Simulation summary

Ru4ZrSc5 in P4/mmm, No. 123
functional: DFT (r2SCAN)
volume: 17.9 Å³/atom

Zr5Si2As2 in Cmce, No. 64
functional: DFT (r2SCAN)
states at the Fermi level: 0.31 per eV per atom

Pt3Pd3Mn in R-3, No. 148
functional: DFT (r2SCAN)
electrons per atom (filled shells, Mn 3d): 5.4
band centre from the Fermi level (filled shells, Mn 3d): -2.88 eV
electrons per atom (filled shells, Pd 4d): 9.3
band centre from the Fermi level (filled shells, Pd 4d): -2.69 eV
electrons per atom (filled shells, Pt 5d): 9.0
band centre from the Fermi level (filled shells, Pt 5d): -3.16 eV

Ta3Ba2KO10 in P4/mmm, No. 123
functional: DFT (r2SCAN)
energy above hull: 37 meV/atom
cohesive energy: 6.73 eV/atom
density: 6.91 g/cm³
formation energy with spin-orbit coupling: -3.148 eV/atom

AgNbHf in P4/nmm, No. 129
functional: DFT (r2SCAN)
interband ε2 (0.5 eV): 34
interband ε2 (0.75 eV): 30
interband ε2 (1 eV): 26
interband ε2 (1.25 eV): 21
interband ε2 (1.5 eV): 20
interband ε2 (2 eV): 23

InCoLa3 in R-3c, No. 167
functional: DFT (r2SCAN)
states at the Fermi level per eV per atom of its element (La 5d): 0.69
states at the Fermi level per eV per atom of its element (La 4f): 0.11
states at the Fermi level per eV per atom of its element (Co 3d): 0.29
states at the Fermi level per eV per atom of its element (In 5s): 0.012
states at the Fermi level per eV per atom of its element (In 5p): 1.09

Co5Cu in Amm2
functional: DFT (r2SCAN)
states at the Fermi level: 0.68 per eV per atom

PdBaH4 in Cmcm, No. 63
functional: DFT (r2SCAN)
unscreened plasma energy of free electrons: 3.60 eV
least unscreened plasma energy over polarisations: 2.09 eV
lowest plasmon: 2.81 eV
width of clear window above plasmon: 0.37 eV
plasmonic quality −ε1/ε2 at 633 nm: 0.51
sunlight absorbed by an opaque piece: 55 %

Mg5AgIn2Ga2 in P4/mbm
functional: DFT (r2SCAN)
field gradient Vzz (Ga): 4.49 ×10²¹ V/m²
field gradient's asymmetry (Ga): 0.24
quadrupole coupling size (Ga): 18.6 MHz
highest NQR line (Ga): 9.37 MHz

La2NiRhGe4 in Amm2
functional: DFT (r2SCAN)
colour CIELAB (L*): 73
colour CIELAB (a*): 1
colour CIELAB (b*): 4
colour CIELAB (C*): 4

AgLaPb2S4 in Cmcm, No. 63
functional: r2SCAN+rVV10
formation energy: -1.10 eV/atom

Ga3Ti7Hf3Sb3 in P-62m, No. 189
functional: DFT (r2SCAN)
mean interband ε2 from 800 to 2500 nm: 32

BaCaAg2Au2 in P-3m1
functional: DFT (r2SCAN)
field gradient Vzz (Ba): -3.42 ×10²¹ V/m²
field gradient's asymmetry (Ba): 0.00
quadrupole coupling size (Ba): 19.5 MHz
highest NQR line (Ba): 9.75 MHz
field gradient Vzz (Ca): 1.35 ×10²¹ V/m²
field gradient's asymmetry (Ca): 0.00

La2NiIrB2N2 in P-4m2
functional: DFT (r2SCAN)
remark: metallic, and in good metals electrons carry most of the heat
bulk over shear modulus: 2.12
longitudinal sound speed: 5.73 km/s
transverse sound speed: 3.08 km/s
mean sound speed: 3.44 km/s
Debye temperature: 430 K
minimum lattice thermal conductivity: 1.2 W/(m K)

Ba3InSn2O9 in P-3m1
functional: DFT (r2SCAN)
resistivity times mean free path along worst axis: 77.4 ×10⁻¹⁶ Ω m²
spin polarisation of current: -100 %

IrRhMgSc in F-43m, No. 216
functional: DFT (r2SCAN)
plasma frequency: 6.67 eV
rms Fermi velocity: 8.09 ×10⁵ m/s
resistivity times mean free path: 9.14 ×10⁻¹⁶ Ω m²

Au3Sc2 in I4/mmm, No. 139
functional: DFT (r2SCAN)
plasma frequency: 4.35 eV
rms Fermi velocity: 5.46 ×10⁵ m/s
resistivity times mean free path: 14.8 ×10⁻¹⁶ Ω m²
lowest plasma frequency: 3.98 eV
highest plasma frequency: 4.52 eV
resistivity times mean free path along best axis: 14.1 ×10⁻¹⁶ Ω m²

CaScSi2 in Amm2
functional: DFT (r2SCAN)
colour CIELAB (L*): 70
colour CIELAB (a*): -4
colour CIELAB (b*): 0.00
colour CIELAB (C*): 4

Cr9In7S24 in Cm, No. 8
functional: hybrid DFT (HSE06)
calculated least direct gap: 1.50 eV

Al4Ni5Ti in P4/mmm, No. 123
functional: DFT (r2SCAN)
states at the Fermi level per eV per atom of its element (Ti 3d): 1.38
states at the Fermi level per eV per atom of its element (Ni 3d): 0.57
states at the Fermi level per eV per atom of its element (Al 3p): 0.25

MoRh4Pt4 in I4/mmm
functional: DFT (r2SCAN)
permittivity at 633 nm (ε1): -26
permittivity at 633 nm (ε2): 42

PaHI6 in C2/m, No. 12
functional: r2SCAN+rVV10
electrons per atom (filled shells, Pa 6d): 2.8
electrons per atom (filled shells, Pa 5f): 1.7
band centre from the valence band top (filled shells, Pa 5f): -1.14 eV
electrons per atom (filled shells, H 1s): 0.7
band centre from the valence band top (filled shells, H 1s): -5.35 eV
electrons per atom (filled shells, I 5p): 5.1

MnY2S4 in Cmc2_1, No. 36
functional: DFT (r2SCAN)
gap slope with pressure: -67.5 meV/GPa
calculated gap slope with log volume: 5.09 eV
calculated least direct gap slope with log volume: 4.89 eV
log moment slope with log volume: 0.12
hydrostatic bulk modulus: 75.4 GPa

Zn3CaO4 in Amm2, No. 38
functional: DFT (r2SCAN)
formation energy: -1.94 eV/atom